DFT results

Crystal	Space group	Case	Theory	Magnetic moment [μB/atom]
hexagonal terbium sesquioxide	-	+1% biaxial strain in the (0001) plane	GGA-PBEsol	2.40
OsS$_2$Br$_{12}$	C2/m, #12	-	HSE06 hybrid DFT	0.13
Mn2IrRu2PtAl2	P-4m2	on the lattice of Mn2IrCo2PtAl2	DFT-LDA	0.88
Co$_3$Rh	P$\bar{6}$m2, #187	+0.5% uniaxial strain along [0001]	DFT-LDA	1.30